DFT results

1. V_O carrying 2 extra H atoms near the amorphous SiO₂/orthorhombic Hf₀.₅Zr₀.₅O₂(100) interface, within orthorhombic-phase Hf₀.₅Zr₀.₅O₂ at a distance of 3.0 Å from interface 1: r2SCAN meta-GGA (remark: one site in one model; not checked against measurements) binding energy (positive if bound) relative to 2 separate atoms of interstitial H 6.2 Å into the orthorhombic Hf0.5Zr0.5O2 (Fermi level at the CBM of orthorhombic Hf0.5Zr0.5O2) 0.29 eV